Calculated properties

At the DFT (r2SCAN) level, Mo3AlC2 (space group P63/mmc) shows a DOS within ~0.4 eV of EF of 0.699 states/eV per atom, a Hill shear modulus of 109.8 GPa, an aggregate Young's modulus Y (VRH) of 283.4 GPa, a stiffness matrix element C11 of 363.6 GPa, a stiffness matrix element C12 of 151.4 GPa and a stiffness matrix element C13 of 157.0 GPa.
According to BEEF-vdW, ordered Hf0.25Zr0.75Si2 (space group Pm) has a DOS within ~0.4 eV of EF of 0.277 states/eV per atom.
According to AM05, Pd2Pt2La2P3 (space group I-4m2) has a DOS within ~0.2 eV of EF of 0.239 states/eV per atom.
According to PET-OMat-S (machine-learned potential), Rb2TeCl4I2 (space group I4/m) has a lowest zone-centre optic mode frequency (negative when imaginary) of 26.72 cm⁻¹.